Calculated properties

Formula & Case & Method & Remark & Result \\
\hline
the gas-phase dissociation AlMe3(py)⁻ → AlMe2(py) + CH3⁻ & py: pyridine & ωB97M-V//ωB97X-D3(BJ) & not checked against measurements & energy of dissociation at 0 K 3.85 eV \\
freestanding (101)-oriented ZrO2 thin film 8 cation layers thick, cut from the ferroelectric orthorhombic Pca2_1 phase & polar along c, each face carrying 4 H2O per 37 Å² surface cell & r2SCAN+rVV10 & not checked against measurements; it may have no barrier to the lower form; only metastable & bulk-normalized polar displacement at the slab center (component along the bulk polarization) 48 %; magnitude of the in-plane relative cation–anion displacement in the middle of the slab 0.139 Å; relative cation–anion displacement at the centre of the film (positive for cations shifted towards the positive surface) 0.060 Å \\